First-principles data

clean W(110), reaction Et2S2 → C2H5S* + C2H5S* (Et2S2 = diethyl disulfide), 1.13 nm² cell, gas at 10 Pa by transition-state theory on optB88-vdW//r2SCAN+rVV10 (remark: r2SCAN+rVV10 missed its lab check on sticking probabilities; a lower, reacted state exists; an upper limit; no saddle was found) => log10 of the site-normalized net reaction rate in s⁻¹ at 150 °C, with competing channels neglected 4.4, log10 of the site-normalized net reaction rate in s⁻¹ at 250 °C, with competing channels neglected 4.3, log10 of the site-normalized net reaction rate in s⁻¹ at 350 °C, with competing channels neglected 4.3, log10 of the site-normalized net reaction rate in s⁻¹ at 450 °C, with competing channels neglected 4.2